First-principles data

a-GaZnO (Ga:Zn = 2:1), O atom (neighbours Ga at 1.85 Å (which has 4 O), Ga at 1.94 Å (5 O), Ga at 1.99 Å (4 O), Ga at 2.25 Å (5 O)), quenched structure 4, no defects, broadening of 1 eV, energy axis shifted so the ZnO peak matches experiment by r2SCAN with a full core hole (remark: not checked against measurements; a learned potential made the glass) → peak cross-section of the O K-edge absorption (1st of 4 peaks) 1.36 Mb, peak cross-section of the O K-edge absorption (2nd of 4 peaks) 1.01 Mb, peak cross-section of the O K-edge absorption (3rd of 4 peaks) 0.96 Mb, peak cross-section of the O K-edge absorption (4th of 4 peaks) 0.36 Mb
InGaZnO4 (amorphous, quench rate = 3 K/ps), O atom (neighbours Ga at 2.11 Å (which has 5 O), In at 2.16 Å (5 O), In at 2.18 Å (5 O), In at 2.20 Å (6 O); 3.09 Å from the defect) at an O vacancy (charge +2; the missing O was bonded to 1 Ga and 2 Zn; nearest metals Zn at 2.1 Å, Ga at 2.1 Å, Zn at 2.9 Å, In at 2.9 Å and Ga at 3.1 Å), broadening = 1 eV, energy calibrated to expt. ZnO peak by r2SCAN with half a core hole (remark: not checked against measurements; a learned potential made the glass; includes a lasting rearrangement of the glass) → peak cross-section of the O K-edge absorption (1st of 3 peaks) 1.07 Mb, peak cross-section of the O K-edge absorption (2nd of 3 peaks) 1.12 Mb, peak cross-section of the O K-edge absorption (3rd of 3 peaks) 0.41 Mb